First-principles data

## LaNiAl4Ge2 (space group R-3m), +2% biaxial strain in the (0001) plane, other dimensions held
r2SCAN+rVV10 results
density of states within about 0.2 eV of the Fermi level: 0.211 states/eV per atom
energy relative to the unstrained cell: 10.57 meV/atom
mean in-plane stress, positive in tension: 4.178 GPa

## orthorhombic RhPdAg4 (space group Pmmm)
PBEsol+SOC results
density of states within about 0.2 eV of the Fermi level: 0.578 states/eV per atom
largest spin moment on one atom: 0.527 μB
largest orbital moment on one atom, in size: 0.094 μB